1. orthorhombic perovskite-type LaScO3(100) covered by AgMg(110): r2SCAN+rVV10 with HSE06 band edges Ec − EF at the interface 1.49 eV
2. Al(111) on BeAl2O4(101) (olivine structure): r2SCAN+rVV10 with HSE06 band edges Ec − EF at the interface 3.55 eV
3. Ga2AsP(110) contacted by Ru2B3: r2SCAN with HSE06 band edges (remark: this method failed its lab check) Ec − EF at the interface 0.83 eV, EF − Ev at the interface 0.98 eV
4. CrB-type TaB(010)/corundum-type Cr2O3(01-12): r2SCAN+rVV10 with HSE06 band edges (remark: this method failed a lab check: a barrier's change between two metals on one substrate) Ec − EF at the interface 1.46 eV, EF − Ev at the interface 3.08 eV
5. SiGe(110) contacted by NiGa: r2SCAN with HSE06 band edges (remark: this method failed its lab check) Ec − EF at the interface 0.66 eV, EF − Ev at the interface 0.37 eV
6. Ga2AsSb(110) contacted by TiAl3: r2SCAN with HSE06 band edges (remark: this method failed its lab check) Ec − EF at the interface 0.09 eV, EF − Ev at the interface 0.32 eV
7. Ti substituting for Ni at the NiSi2(001)/Si(001) interface, 1.69×10¹⁴ per cm²: HSE06 (remark: another sort of site lies lower; an idealized interface; the same calculation in r2SCAN failed its lab check) ΦBn 0.28 eV, hole barrier height 0.87 eV
8. diamond(110) contacted by RhIn: r2SCAN with HSE06 band edges (remark: this method failed its lab check) Ec − EF at the interface 4.13 eV, EF − Ev at the interface 1.17 eV